1. added fluorine atom in amorphous Ru37Ta37N26, mean over cells, most stable site half filled in equilibrium with ideal F2 gas: PBEsol on rescaled r2SCAN geometries (remark: not checked against measurements; a most stable site has a host atom moved to another place, and a lower one may have been missed; a learned potential made the glass) log₁₀(P_gas/1 bar) at T = 25 °C -94.8, log₁₀(P_gas/1 bar) at T = 100 °C -74.0, log₁₀(P_gas/1 bar) at T = 400 °C -37.3
2. an extra He atom in amorphous Ta4N5, mean over cells, most stable site half filled in equilibrium with ideal He gas: RPBE on rescaled r2SCAN geometries (remark: not checked against measurements; a cell of the glass isn't fully settled; a learned potential made the glass) log₁₀(P_gas/1 bar) at T = 25 °C 21.3, log₁₀(P_gas/1 bar) at T = 100 °C 18.2, log₁₀(P_gas/1 bar) at T = 400 °C 12.7
3. added nitrogen atom in amorphous Ti35Si22N43, mean over cells, most stable site half filled in equilibrium with ideal N2 gas: RPBE on rescaled r2SCAN geometries (remark: not checked against measurements; a most stable site has a host atom moved to another place, and a lower one may have been missed; a learned potential made the glass) log₁₀(P_gas/1 bar) at T = 25 °C -37.1, log₁₀(P_gas/1 bar) at T = 100 °C -27.8, log₁₀(P_gas/1 bar) at T = 400 °C -11.3